DFT-PBEsol predicts that hcp Co (space group P63/mmc) (+1% biaxial strain in the (0001) plane) has a strain normal to the (0001) plane of -0.551 %. DFT-PBE gives IrCo (space group R-3m) (biaxially strained by -1.5% in the (0001) plane) (remark: not the ground state) a strain normal to the (0001) plane of 0.743 %. DFT-PBEsol gives ordered Sn₀.₁₂₅Si₀.₈₇₅ (space group P3m1) (biaxially strained by +2% in the (0001) plane) a strain normal to the (0001) plane of -0.695 %. PBE+D3(BJ) gives BiTaSe4 (space group P-6m2) (+3% biaxial strain in the (0001) plane) a strain normal to the (0001) plane of -2.693 %. DFT-PBE predicts that CuPt-ordered In₀.₅Ga₀.₅As (space group R3m) (biaxially strained by +1.6% in the (0001) plane) has a strain normal to the (0001) plane of -0.795 %. PBE+D3(BJ) predicts that ordered WS₀.₂₅Se₁.₇₅ (space group P3m1) (biaxially strained by +2.4% in the (0001) plane) has a strain normal to the (0001) plane of -0.881 %. DFT (r2SCAN) gives V₃Sb₂ (space group R-3m) (biaxially strained by -1% in the (0001) plane) a strain normal to the (0001) plane of 0.520 %. DFT-PBE gives VAl3O6 (space group R3) (+2% biaxial strain in the (0001) plane) a strain normal to the (0001) plane of -1.228 %.